gaseous Zr(MeCp)(OMe), name: methoxo(methylcyclopentadienyl)zirconium by G0W0@ωB97X-D3(BJ)//ωB97X-D3(BJ) (remark: not checked against measurements) => IE of occupied level 1, numbered from the top with degenerate levels merged 5.7 eV, IE of occupied level 2, numbered from the top with degenerate levels merged 6.1 eV, IE of occupied level 3, numbered from the top with degenerate levels merged 8.7 eV, IE of occupied level 4, numbered from the top with degenerate levels merged 8.8 eV, IE of occupied level 5, numbered from the top with degenerate levels merged 10.3 eV, IE of occupied level 6, numbered from the top with degenerate levels merged 12.6 eV
gaseous Ta(NMe2)5, name: pentakis(dimethylamido)tantalum (PDMAT) by G0W0@ωB97X-D3(BJ)//ωB97X-D3(BJ) (remark: not checked against measurements) => IE of occupied level 1, numbered from the top with degenerate levels merged 7.4 eV, IE of occupied level 2, numbered from the top with degenerate levels merged 8.2 eV, IE of occupied level 3, numbered from the top with degenerate levels merged 8.5 eV, IE of occupied level 4, numbered from the top with degenerate levels merged 10.2 eV, IE of occupied level 5, numbered from the top with degenerate levels merged 10.7 eV, IE of occupied level 6, numbered from the top with degenerate levels merged 11.6 eV